Compound	Space group	Case	Method	Remark	Result
o-hafnium(IV) oxide	Pca21	yttrium-vacancy pair (YHf–VO), defect charge 0, S = 1/2, O position (3 × Hf, d_avg = 2.10 Å), ~C1 point symmetry	r2SCAN on HSE06 geometries	the electron may be partly the host's own	integrated spin density summed over all Hf sites 0.44 electrons; integrated spin density summed over all O sites 0.36 electrons; integrated spin density summed over all Y sites 0.20 electrons
HfZrO4	Pc	Ta on Hf's site next to Y on Zr's site, polar orthorhombic phase, Hf and Zr in alternate (001) planes, charge +1, spin 1/2, about C1 symmetry	r2SCAN on HSE06 geometries	a lower, rearranged state exists	integrated spin density summed over all Hf sites -0.03 electrons; integrated spin density summed over all O sites 1.04 electrons; integrated spin density summed over all Ta sites 0.00 electrons; integrated spin density summed over all Y sites 0.00 electrons; integrated spin density summed over all Zr sites -0.01 electrons
hafnon (hafnium(IV) silicate)	-	phosphorus-yttrium pair (PSi–YHf), spin-1/2 center with charge -1 and roughly C1 symmetry	DD-PBE0 on HSE06 geometries	this charge is never the stable one	integrated spin density summed over all Hf sites 0.03 electrons; integrated spin density summed over all O sites 0.47 electrons; integrated spin density summed over all P sites 0.49 electrons; integrated spin density summed over all Si sites 0.01 electrons; integrated spin density summed over all Y sites 0.00 electrons